Calculated properties

With r2SCAN+rVV10, we obtain for C13H10N2O6S (P-1, #2) an electron effective mass at 4° from the b axis of 2.7 m0 and an electron effective mass at 11° from the normal to the bc plane of 11 m0.
Calculations on V2Te2O9 (Fdd2) with r²SCAN yield an electron effective mass along c of 5.1 m0 and a conduction-band effective mass along a of 6.5 m0.
Calculations on K3LiCd2H8 (P-3m1, #164) with r²SCAN yield an effective mass of electrons in the (001) plane of 0.59 m0 and an electron effective mass along c of 0.48 m0.
Calculations on LiVTeO6 (P-31c) with r²SCAN yield an effective mass of electrons in the (001) plane of 0.77 m0 and an electron effective mass along c of 24 m0.
Calculations on CsNaHgS2 (Cmme, #67) with r2SCAN+rVV10 yield an effective mass of electrons along the crystallographic b axis of 0.37 m0, an electron effective mass along c of 0.59 m0 and a conduction-band effective mass along a of 0.69 m0.
With r²SCAN, we obtain for Li6SeBr2Cl2 (C2/m, #12) a m_e* at 4° from [101] of 0.46 m0, an effective mass of electrons along the crystallographic b axis of 0.48 m0 and an effective electron mass m*_e (∥ [10−1]) of 0.51 m0.
With r2SCAN+U, we obtain for Cu5Cr2O2(PO4)4 (C2) an electron effective mass along c of 36 m0.
With r²SCAN, we obtain for SrPdF6 (R-3m) an effective mass of electrons in the (001) plane of 3.7 m0 and an electron effective mass along c of 1.4 m0.
Calculations on Na2HgCl4 (Cmmm) with r2SCAN+rVV10 yield an electron effective mass along c of 0.49 m0, an effective mass of electrons along the crystallographic b axis of 0.57 m0 and a conduction-band effective mass along a of 0.58 m0.
With r2SCAN+rVV10, we obtain for KLiThS3 (Cmcm, #63) a conduction-band effective mass along a of 0.71 m0, an effective mass of electrons along the crystallographic b axis of 0.92 m0 and an electron effective mass along c of 1.6 m0.
Calculations on Ga2AlTe3 (C2/m, #12) with r2SCAN+rVV10 yield an effective mass of electrons along the crystallographic b axis of 0.21 m0, an electron effective mass at 5° from the a axis of 0.37 m0 and an electron effective mass m_e* at 5° from the (001) normal of 0.51 m0.
With r²SCAN, we obtain for CsRb2K(TeO3)2 (P321, #150) an effective mass of electrons in the (001) plane of 0.98 m0 and an electron effective mass along c of 2.3 m0.